formula & space group & theory & spectral width of the hyperbolic regime [eV] & ⟨ε$_{2}$^inter⟩ (800–2500 nm) \\
\hline
Ir2ZnIn4 & R-3m & r2SCAN meta-GGA & 0.00 & 34 \\
Ru5Pt & P-62m & r2SCAN meta-GGA & 0.00 & 88 \\
Y$_{3}$Pt$_{2}$Sn$_{3}$ & P$\bar{6}$2m, #189 & r2SCAN meta-GGA & 0.00 & 44 \\
SrMgIn2 & Pnma & r2SCAN meta-GGA & 0.00 & 36 \\
ThCr$_{2}$B$_{6}$ & Immm, #71 & r2SCAN meta-GGA & 0.00 & 48 \\
HfPdAs$_{2}$ & P4/nmm, #129 & r2SCAN meta-GGA & 0.00 & 37 \\
SrAu$_{4}$GaAl$_{8}$ & P4mm, #99 & r2SCAN meta-GGA & 0.00 & 36 \\
SrMg$_{4}$In$_{4}$ & P4$_{2}$/nmc, #137 & r2SCAN meta-GGA & 0.00 & 54 \\
La$_{4}$MgAg & P4/mmm, #123 & r2SCAN meta-GGA & 0.00 & 40 \\
Y$_{4}$ZnSeS$_{2}$ & P2/m, #10 & r2SCAN meta-GGA & 0.00 & 24 \\
Au$_{3}$Ge & Pmm2, #25 & r2SCAN meta-GGA & 0.00 & 48 \\
CaMg$_{2}$Pd$_{2}$Ge$_{2}$ & R$\bar{3}$m, #166 & r2SCAN meta-GGA & 0.00 & 26 \\
Sn$_{3}$Sb & C222, #21 & r2SCAN+rVV10 & 0.00 & 56 \\
CaRhIrGa$_{2}$ & P4/nmm, #129 & r2SCAN meta-GGA & 0.00 & 38 \\
Ca$_{2}$Ag$_{6}$Al$_{3}$ & R$\bar{3}$c, #167 & r2SCAN meta-GGA & 0.00 & 49 \\
Pd3ZnSb & P21/m & r2SCAN meta-GGA & 0.00 & 27 \\